Simulation summary

monoclinic Al2In4N3P3 in Cm, No. 8; PBE; ⟨d_NN⟩ for Al 1.937 Å; ⟨d_NN⟩ for In 2.273 Å
monoclinic Al2AsI in Cm, No. 8; rVV10; ⟨d_NN⟩ for Al 2.523 Å